Within DFT-PBEsol, NdIrInAlGa3 (space group Fmmm) (remark: not the ground state) is found to have a mean distance from Al to its 3 nearest neighbours of 2.568 Å.
A v_S× center (site 3 of 4) in S8Ti2VZr (space group P-1, no. 2) (36-atom cell, chemical potentials of the pure elements) was studied in DFT (r2SCAN), where its formation energy equals 1.48 eV.